According to DFT-PBEsol, IrRhCoCu [P3m1, #156] has a ΔHf of 0.07 eV atom⁻¹.
At the PET-MAD-S 1.6 (machine-learned potential) level, AgAlFBr3 [P1, #1] shows a minimum optical phonon frequency ω_min at the Γ point (imaginary modes negative) of 33.58 cm⁻¹.
According to SCAN, Hg2Mg2S3Te [Cm] (remark: doubtful: it includes the strain energy of another functional's geometry) has a ΔHf of -0.80 eV atom⁻¹.
According to DFT-PBEsol, Gd4SnPTe2 [P2/m, #10] (P2/m order with 46% unlike pairs) has a total magnetic moment per atom of 3.48 μ_B/atom.